Simulation summary

compound & system & theory & remark & Gibbs free energy of activation ΔG‡ at 25 °C for the greatest climb from the reactants or any previously reached minimum [kJ/mol] & log10 of the reaction rate per bond in 1/s from the Eyring equation at 25 °C with 1 M etchant \\
\hline
H$_{2}$O$_{2}$-driven aqueous oxidation of the Si-C bond of the cluster Si(OH)F$_{2}$-CH$_{2}$SiH$_{3}$, modelling SiC or SiCO & 3 further explicit waters, etchant at 1 mol/L, multistep oxidation & DLPNO-CCSD(T)/CBS//B3LYP-D4 plus ωB97M-V/SMD solvation & this method missed its lab check & 132.9 & -10.5 \\